Simulation summary

formula, functional, remark, reaction energy with each species adsorbed separately [eV]
Co(CH3CH(CH3)NC(CH2)NCH(CH3)CH3)* → Co* + CH3CH(CH3)NC(CH2)NCH(CH3)CH3* on Co/Si-terminated CoSi2(110), r2SCAN+rVV10//rev-vdW-DF2, this method puts whole depositions too far uphill, -0.56
dissociation of adsorbed CCCH2CH2C(O)O into adsorbed CCCH2CHC(O)O and H on Ir(100), r2SCAN+rVV10//rev-vdW-DF2, not checked against measurements, -0.16